Computed values

Calculations on an O vacancy near the interface of amorphous Hf0.5Zr0.5O2 on amorphous SiO2 (1.2 Å into the amorphous Hf0.5Zr0.5O2 from interface 1) with DFT-r2SCAN (remark: one site in one model; a metastable level in HSE06; the same calculation in HSE06 missed its lab check) yield a thermodynamic charge-state transition energy (+1/0) measured from the valence band top of amorphous Hf0.5Zr0.5O2 of 3.06 eV.